Simulation summary

Q: What does HSE06 + SOC give for the Ge1−xSnx (x = 0.0625)–MgS0.75Se0.125Te0.125 heterointerface on a (110) In0.3125Ga0.6875As substrate (remark: this method failed a lab check: barrier for electrons)?
A: The electron barrier from the first layer into the second is 0.745 eV.

Q: What does r2SCAN+rVV10 with HSE06 band edges give for 1L-MoxW1−xTe2 (x = 0.25)/1L-In2Se3-oct (remark: unreliable, as it has next to no gap; this method failed a lab check: barrier for holes)?
A: The hole barrier from the lower sheet into the upper is -1.77 eV.

Q: What does r2SCAN+rVV10 with HSE06 band edges give for Ta2Ni(110)/Ba2TiSi2O8(100) (remark: this method failed a lab check: a barrier's change between two metals on one substrate)?
A: The electron barrier is 1.04 eV and the hole barrier is 4.82 eV.

Q: What does r2SCAN+rVV10 with HSE06 band edges give for ScGe(111)/rhombohedral MoS2(0001), lattice match 2 (remark: this method failed a lab check: a barrier's change between two metals on one substrate)?
A: The electron barrier is 0.379 eV and the hole barrier is 1.03 eV.

Q: What does r2SCAN+rVV10 with HSE06 band edges give for a film of LuNbO4(010) on Cs2O(0001)?
A: The valence offset (film less substrate) is -4.24 eV and the conduction offset (film less substrate) is -1.31 eV.

Task: estimate the r²SCAN result for the calcium-ferrite-type CaGa2O4 (101) surface in Pnma.
Answer: surface energy 1.37 J/m2

Task: estimate the r2SCAN+rVV10 with HSE06 band edges result for a film of Th3N4(0001) on HgCdO2(11-1).
Answer: valence offset (film less substrate) 1.43 eV and conduction offset (film less substrate) 1.81 eV

Q: What does r2SCAN+rVV10 with HSE06 band edges give for VN(100)/MgAl2C2(10-11), lattice match 3 (remark: this method failed a lab check: a barrier's change between two metals on one substrate)?
A: The electron barrier is 1.77 eV and the hole barrier is 0.757 eV.